Calculated properties

the reaction RhF6* → RhF5* + F* on Si-terminated MnP-type RhSi(011) (axes b < a < c) precovered with 3.8 N(CH3)2 per nm², 1.58 nm² cell; rev-vdW-DF2 (remark: the layer rearranges into a higher form than its reference, and a lower one may exist); breaking Rh-F bond distance at the TS 3.21 Å; abs(ν_imag) at the TS, rigid slab 21 1/cm; net charge on the adsorbate at the saddle point (Bader partitioning) -2.71 e; zero-point energy contribution to the forward activation barrier -0.01 eV